At the r2SCAN level, Cu7Fe (I4/mmm, no. 139) shows a density of electronic states g(E) within roughly 0.4 eV on either side of the Fermi level of 0.543 states/eV per atom and a largest atomic spin magnetic moment of 2.962 μB.
According to PBEsol, BaMgInGa2 (F222, no. 22) has a density of electronic states g(E) within roughly 0.4 eV on either side of the Fermi level of 0.346 states/eV per atom.
At the HISS level, W2Ru4IrPt (P1, no. 1) shows a density of electronic states g(E) within roughly 0.4 eV on either side of the Fermi level of 0.264 states/eV per atom.
At the LDA level, Mn5FeC2 (Pmn21, no. 31) (under an applied pressure of 2 GPa) shows a density of electronic states g(E) within roughly 0.4 eV on either side of the Fermi level of 1.146 states/eV per atom.
According to MVS, Pd9InSn2 (P4/mmm, no. 123) has a density of electronic states g(E) within roughly 0.4 eV on either side of the Fermi level of 0.550 states/eV per atom.
According to r2SCAN+rVV10, ZrV2Se4Te2 (P3m1, no. 156) (in the ferromagnetic phase) has a density of electronic states g(E) within roughly 0.4 eV on either side of the Fermi level of 0.588 states/eV per atom, a spin polarisation near the Fermi level of 65.46 % and a largest atomic spin magnetic moment of 1.504 μB.
According to WC, Ga2In2B2AsSb5 (Pmm2, no. 25) has a density of electronic states g(E) within roughly 0.4 eV on either side of the Fermi level of 0.066 states/eV per atom.
At the PBEsol+SOC level, Sc2Cu9Ga (P4/mmm, no. 123) (in the unit cell of Sc2Co9Ga) shows a density of electronic states g(E) within roughly 0.4 eV on either side of the Fermi level of 0.558 states/eV per atom.
At the PBEsol level, HfTi2Fe3Rh3Ga3 (Imm2, no. 44) (in the unit cell of HfTi2Fe3Co3Ga3) shows a density of electronic states g(E) within roughly 0.4 eV on either side of the Fermi level of 0.229 states/eV per atom.
According to HSE12s, V12Cu3Ni (I4/mmm, no. 139) (in the unit cell of Ti12Cu3Ni) has a density of electronic states g(E) within roughly 0.4 eV on either side of the Fermi level of 1.003 states/eV per atom.
At the rev-vdW-DF2 level, HfSn3S5Te3 (P3m1, no. 156) shows a density of electronic states g(E) within roughly 0.4 eV on either side of the Fermi level of 0.322 states/eV per atom.
At the HSE06 level, Lu6O3N2 (C2/m, no. 12) shows a density of electronic states g(E) within roughly 0.4 eV on either side of the Fermi level of 0.285 states/eV per atom.